r2SCAN+D4 run on NbBr2F2 (Immm) finished: formation energy = -2.2 eV per atom
r2SCAN+rVV10 run on Ni6Se2Sn (I-4m2) finished: density = 8.26 g/cm³, energy above competing phases = 70 meV/atom, cohesive energy = 4.44 eV/atom, states at Fermi level = 0.61 per eV per atom
r2SCAN run on Lu3Ni2Ir4B3 (C222) finished: magnetic moment = 0.0 μB per atom
r2SCAN run on AsCa2Pd (Fm-3m) finished: share of sunlight that a flat surface absorbs = 53 %, plasmonic quality −ε1/ε2 at 633 nm = 0.00, reflectance at 633 nm = 43 %, transmittance of daylight through a film 10 nm thick = 26 %
HSE06 run on Cu2S2SeSi (Imm2) finished: computed least direct gap = 1.34 eV
a calculation of effective masses (r2SCAN on HSE06's structure, without spin-orbit coupling) run on TlAgS (Pnma) finished: hole mass in the lightest direction = 0.56 mₑ, hole mass in the heaviest direction = 2.53 mₑ, holes' distance to the next band at their edge = 0.11 eV, electrons' least distance to the next band, among the states near their edge = 0.44 eV, holes' least distance to the next band, among the states near their edge = 0.05 eV, mean mass of the heavier carrier in r2SCAN = 0.79 mₑ
r2SCAN+rVV10 run on Cl3InSr (Cmc2_1) finished: density = 3.40 g/cm³, energy above competing phases = 63 meV/atom, cohesive energy = 3.81 eV/atom
r2SCAN run on Al2Na (Imma) finished: density = 1.92 g/cm³, energy above competing phases = 76 meV/atom, cohesive energy = 2.68 eV/atom, states at Fermi level = 0.42 per eV per atom
r2SCAN run on In2Y (P6_3/mmc) finished: volume = 25 Å³ per atom
r2SCAN, for the best-conducting or the mean polarisation run on Br2OW (C2/m) finished: photon energy at which transitions between bands give an ε2 of 1 for the best-conducting or the mean polarisation = 3.10 eV, energy of the lowest plasmon for the best-conducting or the mean polarisation = 2.44 eV
r2SCAN+rVV10 run on AsAuSr2 (Fm-3m) finished: formation energy = -1.1 eV per atom
r2SCAN run on CuFSrTe (P2_1/m) finished: volume = 21 Å³ per atom